Calculated properties

Q: What does HSEsol give for cubic Zn4VN4 in P-43m?
A: The net magnetization is 0.11 μB/atom.

Task: estimate the GGA-PBE result for δ-FeSe.
Answer: net magnetization 1.19 μB/atom

Task: estimate the GGA-PBEsol result for rhombohedral Co3InO6 in R3 (in the Ti3InO6 lattice).
Answer: net magnetization 0.37 μB/atom

Q: What does GGA-PBEsol give for rhombohedral CdCrS2 in R3m?
A: The net magnetization is 1.00 μB/atom.

Q: What does GGA-PBEsol give for monoclinic Mo3Fe3AlGe in Pm?
A: The net magnetization is 0.75 μB/atom.

Task: estimate the r²SCAN result for O3-NaCrO2 (remark: not the ground state).
Answer: net magnetization 0.75 μB/atom

Task: estimate the r²SCAN result for ilmenite-type MnSnO3 in R-3 (remark: not the ground state).
Answer: net magnetization 1.00 μB/atom

Task: estimate the GGA-PBE result for orthorhombic FePt2Ni9 in Cmmm.
Answer: net magnetization 0.80 μB/atom